Simulation summary

According to ωB97X-D3(BJ), the gas-phase Pt(CH3)2(CO)2 + H2O → PtH(CH3)2(OH)(CO)2 oxidative addition transition state (S = 0 pathway) has an unsigned imaginary frequency νi of 1288 cm-1 and an overall charge on the first reactant's atoms by Hirshfeld (stockholder) partitioning of 0.18 e.
At the r²SCAN level, AlSb (F-43m) with C replacing 3.12% of the Sb atoms (5.4×10²⁰ cm⁻³) (ordered array of charge-neutral dopants, undoped lattice constants from r2SCAN+rVV10) (remark: not checked against measurements) shows a ⟨Δa/a⟩ expected on full cell relaxation of -0.888 %, a (Δa/a)/N_dopant of -16.60 Å³ and a theoretical shift in band-gap energy when only the dopants' lattice strain is included of -0.037 eV.
At the RPBE//r²SCAN+rVV10 level, the reaction O-Zr(NMe2)3* + H2O → O-Zr(NMe2)2(OH)* + HNMe2 (co-reactant's ligand exchange; following O-H* + Zr(NMe2)4 → O-Zr(NMe2)3* + HNMe2; the grafted Zr is bonded to one O and two OH of the surface) on hydroxylated hexagonal La2O3(0001) surface with 10.0 OH/nm² (cell cross-section 1.20 nm² parallel to the surface) (remark: r2SCAN+rVV10 missed its lab check on barriers; a higher saddle may lie on the way; the saddle covers only a later part of the step; the saddle covers only part of the step) shows an activation energy of the reverse reaction starting from the adsorbed products of -0.02 eV.
At the r²SCAN ΔSCF on r²SCAN+rVV10 geometries level, a surface O atom (bonded to H and Si, and to Fe of the adsorbate; level with the adsorbate-free surface's top heavy atom) beside the adsorbed product of the step O-Fe(C5H5)* + HCOOH → O-Fe(O2CH)* + CpH (earlier: FeCp2 binds at O-H and loses Cp as CpH) on OH-terminated α-cristobalite SiO2(101) bearing 4.9 single Si–OH groups per square nanometer (areal coverage of 0.61 per square nanometer) (remark: its lab check passed, but had no case like this; the product may have lower forms; less sure, as electrons probably drifted into a level that the hole pulls down) shows a binding energy Eb of the oxygen 1s level with respect to the vacuum level of the surface without adsorbates (calibrated to one measured line) of 539.52 eV, an O 1s relative binding energy (substrate line set to zero) of 1.55 eV and a relaxation contribution to the O 1s chemical shift with respect to the substrate peak of 0.24 eV.
According to LAK on r²SCAN geometries, a Zn atom (bonded to 4 O; 1.99 Å from the defect) at an O vacancy (charge +2; the missing O was bonded to 2 In and 2 Zn; nearest metals Zn at 1.9 Å, In at 1.9 Å, Zn at 2.0 Å, In at 2.5 Å and Zn at 3.0 Å) in amorphous In-Zn mixed oxide with a molar In-to-Zn ratio of 1:2 (remark: such values missed their lab check; a learned potential made the glass) has a C_Q (e²qQ/h) of ⁶⁷Zn of 22.0 MHz.
According to rev-vdW-DF2//r²SCAN+rVV10, the reaction SiH2Cl2(g) + Cl* → H* + SiHCl3(g) (exchange with a surface group; the two bonds swap partners) at a surface Ge atom on chlorine-covered germanium (001) 2×1 surface (cell cross-section 2.56 nm² parallel to the surface) (remark: not checked against measurements) has a binding energy before reaction (negative if bound) of -0.21 eV, a net reaction energy including product desorption, from separated reactants to separated products of -0.25 eV, an energy of the adsorbed products relative to the separated reactants, before desorption of -0.32 eV and an energy required to desorb the gaseous product of 0.07 eV.
At the optB88-vdW//rev-vdW-DF2 level, the reaction Hf(N(CH3)2)4* + H* → Hf(N(CH3)2)3* + HN(CH3)2* on Hf/N-terminated HfN(100) (remark: this method puts whole depositions too far uphill) shows a reaction energy relative to isolated adsorbed species, without coadsorbate interactions of 0.40 eV.
At the r²SCAN+rVV10 level, antipolar orthorhombic Pbca Hf0.25Zr0.75O2 with an aluminum cation fraction of 12.5% and a compensating oxygen-vacancy concentration of 3.12% of O sites (fully relaxed, single Zr21Hf7Al4O62 SQS) (remark: not checked against measurements; a more distorted form of the stress-free polar phase is lower) shows an energy relative to the polar orthorhombic Pca2_1 phase of 3.5 meV per formula unit.
At the r²SCAN level, an O atom (bonded to 1 In and 2 Ga; 2.93 Å from the defect) at an O vacancy (charge +2; the missing O was bonded to 1 Ga and 3 Zn; nearest metals Zn at 2.2 Å, Zn at 2.3 Å, Zn at 2.3 Å, Ga at 2.7 Å and Zn at 3.2 Å) in a-InGaZnO (In:Ga:Zn = 1:1:2) (remark: not checked against measurements; a learned potential made the glass; without the cell's charged background, about 0.2 eV higher per unit of positive charge; with the core hole its sign may differ) shows an initial-state O 1s core-level shift (CLS) from the mean O binding energy in the defect-free film of 0.78 eV and an initial-state contribution to the O 1s binding energy shift, referenced to the same atom with no defect present of 0.53 eV.
At the DD-PBE0 on HSE06 geometries level, substitutional Tc on the Ti site in rutile titania (charge -2, spin 3/2, about Cs symmetry, nucleus: Tc with 6 O at 1.97 to 2.06 Å, part of the defect and with the most spin) (remark: this charge is never the stable one) shows a net unpaired spin inside the atomic Voronoi polyhedron of 1.646 electrons.
At the DD-PBE0 on HSE06 geometries level, Zr on In's site next to interstitial O in bixbyite In2O3 (space group Ia-3) (charge 0, spin 1/2, on the In site with 6 O at a mean 2.19 Å, about C1 symmetry, nucleus: In with 6 O at 2.13 to 2.27 Å, 3.11 Å from the atom with the most spin) (remark: this charge is never the stable one) shows a quadrupolar coupling constant CQ of ¹¹⁵In of 168 MHz and a net unpaired spin inside the atomic Voronoi polyhedron of -0.003 electrons.
At the r²SCAN molecular dynamics level, a recoiling Se atom in WSe2 (2H polytype, bonded to 3 W, 150-atom cell at 0 K, at r2SCAN+rVV10's lattice, kicked along [-1 0.24 0.76 0.03], 38° from pointing at a bonded neighbour, on a line that passes 1.0 Å from the Se atom 3.1 Å ahead) (remark: not checked against measurements) shows a total formation energy of the relaxed defects left by a recoil of 27.1 eV of 6.87 eV and a total formation energy of the relaxed defects left by a recoil of 29.7 eV of 6.86 eV.
According to HISS, oxygen interstitial near the heterointerface of an amorphous Al2O3 film on amorphous SiO2 (interface 1, 2.7 Å into a-Al2O3, bonds to 1 Al + 1 Si (q = 0) and to 3 Al (q = -2), Fermi energy at the top of the a-Al2O3 valence band, relative to O2 molecules) (remark: one site in one model; the defect moves or rebonds away from this site; not checked against measurements) has a formation energy (q = 0) of 1.35 eV.
According to PBEsol, randomly placed Ga atoms on Ir sites in cubic iridium (space group Fm-3m, no. 225) (N_defects/N_sites = 2.9/100) has an rms displacement u_rms of atoms from their lattice sites of 0.01 Å and a maximum principal strain across cells, referenced to the volume-matched perfect crystal, with an uncertainty of up to 2 percentage points of 0.1 %.
According to rev-vdW-DF2, the band of the rock of CH3 bonded to Si (the 3rd highest in wavenumber of 3 such; one mode per cell) at the reacting site after the step N-H* + SiMe3(NMe2) → N-SiMe3* + HNMe2 on Si(100)-(2×1) with 0.5 ML NH2 and 0.5 ML H (one of each on every dimer, NH2 all on one side of the row) (cell covering 1.2 square nanometres) (remark: not checked against measurements; the product may have lower forms) has an infrared intensity per cell for polarization perpendicular to the surface of 0.1 km/mol.
According to HSE06-D3(BJ)//r²SCAN+rVV10, the reaction Pb* + 2 F* + 2 Sn(acac)2(g) → Pb vacancy + Pb(acac)2(g) + 2 SnF(acac)(g) at a top Pb atom (originally bonded to 7 F) on β-PbF2(111) (1.35 nm² cell) (remark: r2SCAN+rVV10 missed its lab check on which materials etch; may include a rearrangement of the surface; the vacancy's form may be peculiar to r2SCAN+rVV10) has an overall reaction energy per atom removed of 2.40 eV.
According to r²SCAN ΔSCF on r²SCAN+rVV10 geometries, a C atom (bonded to H, 2 C and Ni; one of 4 alike) of intact adsorbed NiCp2 on (0001) face of ruthenium with 25% of its hcp hollows filled by oxygen in a 2×2 superstructure (areal coverage of 0.99 per square nanometer) (remark: not checked against measurements; partly dissociated, with a bond stretched by over 18%) has a C 1s BE shift from C with 4 bonded H neighbors in CH4 vapor (WF of the adsorbate-free surface added) of -2.04 eV, a carbon 1s chemical shift (initial-state part, relative to carbon bonded to 4 H in CH4 vapour, after adding the work function of the surface without adsorbates) of 1.96 eV and a final-state (FS) term of the C 1s CLS (ref. C bound to 4 H in CH4 gas, adsorbate-free surface WF added) of -4.00 eV.
At the LC-ωPBE-D3(BJ)/SMD//B3LYP-D4 with no outer waters level, the aqueous conversion of [TiO(C2H6O2)(H2O)3]²⁺ (distorted octahedral, singlet, ligand bound by 2 alcohol OH, protonated at coordinated alcohol O ×2) to [Ti(C2H5O2)(OH)(H2O)3]²⁺ (octahedral, singlet, ligand bound by 1 alcohol O and 1 alcohol OH, protonated at coordinated alcohol O) (balanced by liquid water; ligand, in any protonation state: ethylene glycol) (remark: not checked against measurements) shows a ΔG° at 25 °C of 8.4 kJ mol⁻¹.
According to TASK on r²SCAN geometries, monoclinic β-Ga2O3 (C2/m) with 8.33% of the Ga atoms replaced by Pb (3.2×10²¹ cm⁻³) (periodic neutral impurity centers of C1h symmetry, 6 O in the first coordination shell, pristine r2SCAN lattice vectors, non-SOC calculation) (remark: not checked against measurements; its carriers are neither clearly free nor bound; the conduction band edge is ill-defined) has a change in energy on doping of the lowest component of the split majority-spin conduction band edge of -2.135 eV, a spectral weight of the lowest majority-spin level of the split conduction band minimum of 43 %, a doping-induced conduction band edge shift ΔEc for the second split level from the bottom (majority spin) of 0.836 eV and a spectral weight of the second-lowest CBM-derived level (majority spin) of 53 %.
According to r²SCAN molecular dynamics, the recoil ejection of O from the surface of (111) surface of copper, initially bare, with 9.1 oxygen atoms added per square nanometer (one trajectory with 7.426 eV imparted along the outward normal to O lying 1.45 Å below the uppermost atom and held to the surface by 4 O-Cu bonds, 0.66 nm² surface cell at 0 K) has a height gained by the oxygen atom after 57.93 fs of 3.55 Å, a height gained by the oxygen atom after 70.76 fs of 4.01 Å and a height gained by the oxygen atom after 86.72 fs of 4.54 Å.
According to RPBE on rescaled rev-vdW-DF2 geometries, migration of the F atom deeper into ScSi at its Sc-terminated (010) surface (axis convention c < a < b, 1.7 atoms/nm² of F, most stable adsorption site to most stable site at depth ≤ 2.15 Å) (remark: not checked against measurements; the saddle leads to a state with a displaced host atom) has an Ea (overall, without ZPE) of 3.70 eV.
At the transition-state theory with Eckart tunneling on r²SCAN-D4//ωB97X-D3(BJ) level, the gas-phase protolysis TaH3Cp2 + HBr → TaH2Cp2Br + H2 (remark: the same calculation in ωB97M-V missed its lab check on rates) shows a base-10 logarithm of the limiting high-pressure rate constant k∞ in cm³ molecule⁻¹ s⁻¹ at 100 °C of -19.6, a base-10 logarithm of the limiting high-pressure rate constant k∞ in cm³ molecule⁻¹ s⁻¹ at 200 °C of -18.0, a base-10 logarithm of the limiting high-pressure rate constant k∞ in cm³ molecule⁻¹ s⁻¹ at 300 °C of -17.0 and a base-10 logarithm of the limiting high-pressure rate constant k∞ in cm³ molecule⁻¹ s⁻¹ at 400 °C of -16.2.
According to harmonic transition-state theory on RPBE//rev-vdW-DF2, the reaction Rh(C2H4)2(acac)* → Rh(C2H4)(acac)* + C2H4* on Rh(211) precovered with 7.9 NH per nm² (1.78 nm² cell, acac: acetylacetonate) (remark: a lower path, on which other bonds change too, may exist; may be too fast, as any rise to the separated fragments isn't counted; the reactant is unbound in this method, so this means little) has a log₁₀ of the forward rate constant kf (s⁻¹) at 200 °C of -3.8, a log₁₀ of the forward rate constant kf (s⁻¹) at 300 °C of -0.6 and a log₁₀ of the forward rate constant kf (s⁻¹) at 400 °C of 1.7.
At the r²SCAN+rVV10//rev-vdW-DF2 level, SiH2Cl2* → SiHCl2* + H* on Co/Si-terminated CoSi(100) with 3.2 Me-amd per nm² (1.56 nm² cell, Me-amd: N,N'-dimethylacetamidinate) (remark: the same calculation in rev-vdW-DF2 missed its lab check on clean surfaces' barriers; it may split as it lands; the layer has a lower arrangement that the search missed; only an estimate, as no saddle converged; the slab's lower magnetic state isn't used; the top lies below the separated reactants or products) shows an activation barrier relative to the adsorbed reactant of -0.28 eV.
At the r²SCAN with semicore states level, an In atom (bonded to 6 O at 2.16 to 2.27 Å) in amorphous In-Zn mixed oxide with a molar In-to-Zn ratio of 5:1 (quenched structure 3, no defects) (remark: such values missed their lab check, which had only other elements; a learned potential made the glass) shows a ¹¹⁵In quadrupole coupling C_Q (eQV_zz/h) of 125 MHz.
According to HSE06, interstitial H near the Si3N4/Si(111) interface (4.1 Å into Si from interface 2, 2 Si bonds at q = +1, 1 Si bonds at q = -1) (remark: one site in one model; its depth differs with its charge) has a spin-only total magnetic moment of the supercell, charge state -1 of 0.00 μ_B, a shortest bond length of the H atom, to Si, charge state -1 of 1.745 Å and an atomic charge of H in the intrinsic atomic orbital basis, charge state -1 of -0.25 e.
At the DD-RSH-CAM level, substitutional Bi on the In site in cubic InAl3As4 (space group P-43m, no. 215) (alloy with an ordered atomic arrangement) shows a PL band width W(300 K) for electron capture by the +1 state of 0.20 eV.
At the HSE06//r²SCAN+rVV10 level, initially bare AlN(10-10), after adsorbing 13.0 Cl per nm² (0.93 nm² cell) (remark: a rebuilt layer, which a real surface needn't reach) shows a valence-band maximum (VBM) of the upper half-slab on the absolute vacuum scale of -8.24 eV and a LUMO level of the upper half of the slab relative to vacuum of -4.54 eV.
According to HSE06 on r²SCAN geometries, an O atom (bonded to 3 In and 1 Zn; 3.91 Å from the defect) at interstitial H (charge +1; as a hydroxyl; nearest metals In at 2.4 Å, In at 2.4 Å, Ga at 2.4 Å, Zn at 2.6 Å and Zn at 3.2 Å) in a-InGaZnO (In:Ga:Zn = 3:1:2) (remark: such values missed their lab check; a learned potential made the glass) has a C_Q(¹⁷O) of -2.17 MHz.
At the r²SCAN level, an O atom (bonded to 2 Ga and 1 Zn; 2.81 Å from the defect) at an O vacancy (charge +2; the missing O was bonded to 1 Ga and 3 Zn; nearest metals Zn at 2.5 Å, Zn at 2.7 Å, Zn at 2.8 Å, Zn at 2.9 Å and Ga at 3.0 Å) in amorphous Ga-Zn mixed oxide with a molar Ga-to-Zn ratio of 1:2 (remark: not checked against measurements; a learned potential made the glass; includes a lasting rearrangement of the glass; without the cell's charged background, about 0.2 eV higher per unit of positive charge; with the core hole its sign may differ) shows an initial-state O 1s core-level shift (CLS) from the mean O binding energy in the defect-free film of -0.40 eV and an initial-state contribution to the O 1s binding energy shift, referenced to the same atom with no defect present of -0.19 eV.
According to r²SCAN molecular dynamics, one impact of a neutral 25 eV O atom on pristine TiN(100) (perpendicular impact aimed 0.1 Å from the highest Ti atom, trajectory 0.10 Å from an Ti 0.2 Å deep and 0.10 Å from an N 2.2 Å deep, slab temperature 0 K, depth increasing into the slab from zero at the host's highest atom, negative above it) (remark: the pseudopotentials make the closest collision's repulsion too high; one trajectory, not a mean) has a ΔPE at 0.5 fs of -0.34 eV, a ΔPE at 4.1 fs of -1.48 eV, a ΔPE at 7.6 fs of -3.65 eV, a ΔPE at 11 fs of 2.47 eV, a ΔPE at 13 fs of 20.13 eV and a ΔPE at 18.4 fs of -1.72 eV.
At the rev-vdW-DF2 level, CH3 adsorbed on Al/Sc-terminated Al3Sc(111) precovered with 2.5 (MeCp) per nm² (2.03 nm² of surface per periodic cell) (remark: this method missed its lab check on clean surfaces; the surface itself rearranges; may include a further rebuilding of the surface; the clean surface's cell may differ in width) shows a coverage-induced change in adsorption energy from the clean surface (positive if weaker) of 0.27 eV.